DFT results

formula & system & theory & remark & result \\
\hline
V_O + Cl near the interface of a-HfO2 on a-InGaZnO4 & in the amorphous HfO2, 5.7 Å away from interface 1 & DFT-HSE06 & one site in one model; the passivant doesn't stay bonded at the defect; includes a wider rearrangement of the stack; its depth differs with its charge; this method missed its lab check & E(+3/+1) − E_V, with E_V of amorphous InGaZnO4 1.62 eV \\
oxygen vacancy near the a-Al2O3/a-InGaZnO4 interface & in the amorphous InGaZnO4, 2.5 Å away from interface 2 & TASK & one site in one model; the glass itself may hold the carrier; the defect moves or rebonds away from this site; a lower state of another sort isn't counted; a lower structure may be missing; the same calculation in HSE06 missed its lab check & E(+2/0) − E_V, with E_V of amorphous InGaZnO4 2.32 eV \\
defect complex of C_O and F near the interface of amorphous SiO2 on amorphous InGaZnO4 & in the amorphous InGaZnO4, 5.4 Å away from interface 1 & DFT-HSE06 & one site in one model; one charge is only metastable; the glass itself may hold the carrier; includes a wider rearrangement of the stack; an unsure charge correction; this method missed its lab check & E(+5/+3) − E_V, with E_V of amorphous InGaZnO4 2.89 eV \\